Task: estimate the HSE06+D3 result for an isolated sheet of AsS₂ [C2] (3-layer slab).
Answer: cleavage energy E_cl 0.21 J m-2

Q: What does r2SCAN+D3(BJ) give for an isolated sheet of AgGeSeS₂ [C2/m] (1L)?
A: The cleavage energy E_cl is 0.32 J m-2.

Task: estimate the r2SCAN+D3(BJ) result for a sheet of TaMoS4 [Pmma] (3 layers).
Answer: cleavage energy E_cl 0.49 J m-2

Q: What does rVV10 give for an isolated sheet of TaCoTe₅ [Cmcm] (1L)?
A: The cleavage energy E_cl is 0.50 J m-2.